DFT results

crystal, case, method, remark, "segregation energy from layer 5 to the adatom position, negative if favorable [eV]", "ΔE_seg, 5th atomic layer → outermost-layer site bearing an adatom (< 0 if favourable) [eV]"
clean GaAs(111)B-2×2, "neutral S atom on As's site, 1.66 nm² cell", rev-vdW-DF2//r2SCAN+rVV10, r2SCAN+rVV10 missed its lab check; includes a rearrangement of the surface, 0.37, -0.23